(010) ordered CdSe₀.₂₅Te₀.₇₅ surface (space group Cm), 4.6 Å thick film
functional: DFT (PBEsol)
ionization potential (IP): 5.64 eV

ordered W₀.₅Mo₀.₅STe (space group Cm), ultrathin sheet, 1-layer
functional: LAK
remark: doubtful
ionization potential (IP): 4.41 eV